Simulation summary

The (010) facet of BaMo2F8 (Immm) (12.5 Å film) was studied in hybrid DFT (HSE06) (remark: not the ground state), where its maximum local spin moment equals 1.939 Bohr magnetons.
A neutral Ga vacancy (next to 3 As and 1 P) in Ga3AlPAs3 (P3m1) (32-atom cell) was studied in PBEsol+D3, where its maximum local spin moment equals 0.447 Bohr magnetons.
Within HISS, SmTlSe2 (R-3m) is found to have a maximum local spin moment of 5.473 Bohr magnetons.
Within LDA+U, the Pt_Cr defect in KCrO2 (C2/m) (1 in 8) is found to have a maximum local spin moment of 2.873 Bohr magnetons.
AgCuF3 (Pnma) was studied in hybrid DFT (HSE06), where its maximum local spin moment equals 0.871 Bohr magnetons.
Within DFT (r2SCAN), the (001) facet of MnAu8Cu2 (C2/m) (12.1 Å film) (remark: doubtful: the result may have an error that comes from the set-up or the analysis) is found to have a maximum local spin moment of 4.367 Bohr magnetons.
CaMn2SnO6 (R3) was studied in DFT (PBEsol), where its maximum local spin moment equals 3.762 Bohr magnetons.
Within DFT (PBEsol), the (010) facet of CrAl (Pnma) (4.1 Å film) (remark: doubtful) is found to have a maximum local spin moment of 1.996 Bohr magnetons.
Within DFT (r2SCAN), RbCuCl3 (C2/c) is found to have a maximum local spin moment of 0.578 Bohr magnetons.
The (100) facet of PuOCl (P4/nmm) (9.8 Å film) was studied in DFT (r2SCAN), where its maximum local spin moment equals 5.053 Bohr magnetons.
Within r2SCAN+rVV10, the (010) surface of Ba2CoB2O6 (C2/m) (7.9 Å film) (remark: not the ground state) is found to have a maximum local spin moment of 2.631 Bohr magnetons.
The (110) facet of beta-Ni2P2O7 (14.9 Å film) was studied in DFT (PBEsol) (remark: not the ground state), where its maximum local spin moment equals 1.632 Bohr magnetons.
Zn14MgSi13O42 (R3) was studied in DFT (PBEsol), where its maximum local spin moment equals 0.117 Bohr magnetons.
NpOSe (P4/nmm) was studied in PBEsol+U, where its maximum local spin moment equals 2.898 Bohr magnetons.
Na2CrF4 (P21/c) was studied in DFT (PBEsol), where its maximum local spin moment equals 3.170 Bohr magnetons.
Within r2SCAN+rVV10, SrMnF6 (R-3m) is found to have a maximum local spin moment of 2.560 Bohr magnetons.
Within hybrid DFT (HSE06), the (010) facet of Cs4RuO4 (C2/m) (13.2 Å film) is found to have a maximum local spin moment of 1.135 Bohr magnetons.
Within r2SCAN+rVV10, K16BC15 (P2) is found to have a maximum local spin moment of 0.166 Bohr magnetons.
Within BEEF-vdW, Ca6RuO8 (I4/mmm) is found to have a maximum local spin moment of 1.440 Bohr magnetons.
Within sX-LDA, trirutile Ta2VO6 (remark: not the ground state) is found to have a maximum local spin moment of 2.654 Bohr magnetons.
The (100) facet of Rb2OsCl4Br2 (I4/mmm) (10.7 Å film) was studied in hybrid DFT (HSE06), where its maximum local spin moment equals 1.640 Bohr magnetons.
Within optPBE-vdW, the (100) facet of CaMnF6 (C2/m) (3.9 Å film) is found to have a maximum local spin moment of 2.631 Bohr magnetons.
The (11-20) surface of GdCuGe (P63/mmc) (4.2 Å film) was studied in PBEsol+SOC, where its maximum local spin moment equals 6.747 Bohr magnetons and its maximum absolute m_orb over all atomic sites equals 0.064 Bohr magnetons.
The (101) facet of Cu2ZrF8 (I422) (9.4 Å film) was studied in r2SCAN+D3(BJ)-ATM, where its maximum local spin moment equals 0.782 Bohr magnetons.